With r2SCAN, we obtain for ZrNbP [Pnma, orthorhombic] a phonon-limited resistivity at 300 K of 37.0 μΩ cm.

Calculations on Sr$_{2}$CdAs$_{2}$ [Cmc2$_{1}$, orthorhombic] with HSE06 with spin–orbit coupling yield a undoped Seebeck coefficient (600 K) of -611 μV/K and a undoped Seebeck coefficient (900 K) of -427 μV/K.

Calculations on Ga$_{2}$GeS [I$\bar{4}$2d, tetragonal] (T/K = 600) with r2SCAN yield a lattice thermal conductivity of 4.3 W/(m K), an isotopically pure lattice thermal conductivity of 4.3 W/(m K), a lattice thermal conductivity in 100 nm grains of 2.8 W/(m K), a lattice thermal diffusivity of 2.3 mm²/s, an isochoric heat capacity of 1.84 MJ/(m³ K) and a heat capacity weighted anharmonic linewidth percent of frequency of 3.6.

With HSE06 with spin–orbit coupling, we obtain for holes in CsRb$_{2}$PdF$_{5}$ [P4/mbm, tetragonal] (remark: The holes are so heavy that they may hop rather than move in bands, which the calculation assumes) a highest power factor over relaxation time (300 K) of 3.2 ×10¹⁰ W/(m K² s), a highest power factor over relaxation time (600 K) of 2.2 ×10¹⁰ W/(m K² s) and a highest power factor over relaxation time (900 K) of 1.6 ×10¹⁰ W/(m K² s).

Calculations on CrMoSe$_{4}$ [P$\bar{6}$m2, hexagonal] (T/K = 300) with r²SCAN+rVV10 yield a frequency below which heat is carried (50%) of 65 cm-1 and a frequency below which heat is carried (90%) of 118 cm-1.

With r²SCAN with spin–orbit coupling, we obtain for conduction electrons in C$_{16}$H$_{22}$CdN$_{4}$O$_{8}$ [P$\bar{1}$, triclinic] a Seebeck coefficient at 900 K (doping 1e+18 per cm³) of -712 μV/K, a Seebeck coefficient at 900 K (doping 1e+19 per cm³) of -513 μV/K, a Seebeck coefficient at 900 K (doping 1e+20 per cm³) of -314 μV/K and a Seebeck coefficient at 900 K (doping 1e+21 per cm³) of -102 μV/K.

Calculations on Zr$_{4}$C$_{3}$O [Cmmm, orthorhombic] with r2SCAN yield a superconducting temperature at other mu star (0.10) of 1.5 K and a superconducting temperature at other mu star (0.16) of 0.20 K.

With r2SCAN, we obtain for AgInSe$_{2}$ [R$\bar{3}$m, rhombohedral] a highest mode slope of 2.7 cm-1/GPa, a highest mode Gruneisen parameter of 1.03, a least Gruneisen parameter of modes from 50 cm-1 of 1.03 and a bulk modulus of 66 GPa. When AgInSe2 (chalcopyrite, I-42d) is measured, the bulk modulus is 42 GPa.